{"formula": "CuGaVO5", "sg": "Pnma", "xc": "r²SCANh", "volume per atom [Å³/atom]": 11.8}